DFT results

compound, functional, remark, "ΔE_seg (reference: same defect in bulk TiN, negative = segregation favored) [eV]"
diffusion of the N self-interstitial along the Σ5 (310)[001] symmetric tilt grain boundary in rock-salt TiN, r2SCAN, not checked against measurements, -4.13